{"formula": "Ge(C2O4)2(OH)2²⁻ ion in water solution", "case": "octahedral, singlet, ligand bound by 4 carboxyl O; ligand, in any protonation state: oxalate", "xc": "B3LYP-D4/C-PCM with no outer waters", "minimum Ge–O_carboxyl bond distance [Å]": 1.949, "longest bond distance between Ge and a carboxyl O of the ligand [Å]": 1.990, "Ge–OH bond length [Å]": 1.825}